With r2SCAN, we obtain for the (101) face of Ag16Ge7O20(CO4) (P1) a surface energy σ of 0.65 J/m².

Calculations on calcium tin telluride (CaSn4Te5) (R-3m) with optB86b-vdW yield a magnetic moment of 0.00 μB/atom.

Calculations on cadmium bismuth arsenide (CdBiAs) (P3m1) with r2SCAN+rVV10 yield a bulk elastic modulus of 50 GPa.

Calculations on the (11-1) face of zirconium cadmium antimonide (ZrCd7Sb16) (C2) with r2SCAN yield a surface energy σ of 0.33 J/m².

Calculations on Y4TeSe3 (P63/mmc) with r2SCAN+rVV10 yield an atomic volume of 24.9 Å³ per atom.

Calculations on scandium cobalt carbide (Sc3CoC4) (Immm) (face: (1 1 2)) with r2SCAN yield a (112) surface energy (lowest-energy termination) of 1.67 J/m² and a (112) work function for the energetically most favorable termination of 3.28 eV.

Calculations on RbAgZrTe3 (P21/m) with r2SCAN yield a bulk elastic modulus of 23 GPa.

Calculations on a neutral O vacancy in BiAl(BO3)2 (R-3) with r2SCAN yield a net magnetic moment of the vacancy supercell relative to the pristine supercell of 0.00 μB.